Computed values

cubic InCuPtRh (F-43m, #216) by DFT (r2SCAN) -> B0 189 GPa
trigonal TiSrTeO6 (P312, #149) by hybrid DFT (HSE06) -> theoretical smallest direct gap 4.49 eV, theoretical band-gap energy (incl. SOC) 4.30 eV, theoretical SOC-corrected minimum direct gap 4.49 eV
C15H13N3 (P-1) by r²SCAN+rVV10 shifted to the HSE06 gap -> refractive index at 589 nm in a direction 15° from the a axis 1.63, refractive index at 589 nm at 39° to the c axis 2.00, refractive index at 589 nm at 51° to the c axis 2.16
orthorhombic Mo8W3Nb (Cmmm, #65) by DFT (r2SCAN) -> theoretical band-gap energy (incl. SOC) 0.00 eV
cubic InScBa2O6 (Fm-3m, #225) by hybrid DFT (HSE06) -> largest magnitude of the magnetisation integrated over one O-centred atomic sphere 0.35 μB
tetragonal Mg2CaSr2 (P4/mbm, #127) by DFT (r2SCAN) -> absorption cross section per unit volume of a small sphere in water from 400 to 700 nm 79 μm²/μm³, absorption cross section per unit volume of a small sphere in water from 700 to 1350 nm 3.8 μm²/μm³
C18H12FeN5O3 (P21) by r²SCAN+rVV10 -> average QTAIM charge of Fe 1.33 e, average QTAIM charge of C 0.32 e, average QTAIM charge of O -0.97 e, average QTAIM charge of N -1.04 e, average QTAIM charge of H 0.09 e
USn2F8 (C2/m) by r²SCAN+rVV10 -> shortest Sn–F bond length 2.12 Å, shortest U–F bond length 2.16 Å